First-principles data

We ran RPBE//rev-vdW-DF2 on the surface reaction between Al(CH3)3* and MoF6* giving Al(CH3)3F* and MoF5* on molybdenum (110) (remark: an adsorbed state has a lower form, perhaps behind a barrier; only an estimate, as no saddle converged; the top lies below the separated reactants or products) and found that its activation barrier from reactants adsorbed at infinite separation is -0.01 eV. When the reaction Ru(PhEt)(chd)* + O* → Ru(cyclo[CH2CHCHCHCHCH])(PhEt)* + OH* on Ru(0001) precovered with 5.0 O per nm² (1.59 nm² cell, PhEt: ethylbenzene, chd: 1,3-cyclohexadiene) is calculated with r²SCAN+rVV10//rev-vdW-DF2 (remark: the same calculation in rev-vdW-DF2 missed its lab check on clean surfaces' barriers), the activation barrier from reactants adsorbed at infinite separation is 2.23 eV. We ran r²SCAN+rVV10//rev-vdW-DF2 on the reaction IrCp(CO)2* + H* → Ir(CO)2* + CpH* on Ir(111) (remark: the same calculation in rev-vdW-DF2 missed its lab check; the saddle is only one stage's, and another may be higher; a lower path, on which other bonds change too, may exist; DFT didn't follow the whole path) and found that its activation barrier from reactants adsorbed at infinite separation is 1.38 eV. We ran RPBE//rev-vdW-DF2 on the surface reaction between RhCl(PF3)2* and Zn(C2H5)* giving Rh(PF3)2* and Zn(C2H5)Cl* on rhodium (111) (remark: only an estimate, as no saddle converged; a reactant or product has no intact minimum) and found that its activation barrier from reactants adsorbed at infinite separation is 0.51 eV.